[r2SCAN meta-GGA] L12 FePd3 in Pm-3m, at 5 GPa: density of states within about 0.2 eV of the Fermi level = 0.537 states/eV per atom, spin polarisation near the Fermi level = -49.65 %, largest spin moment on one atom = 3.554 μB; vs experimental value: FePd3 (ordered, Pm-3m) at ambient pressure: ordered moment = 3.1 μB (for Fe)